Computed values

When the (11-20) surface of HfSiC2 (space group P3m1) (10.0 Å film) is calculated with PBEsol, the electron affinity (EA) is 2.45 eV.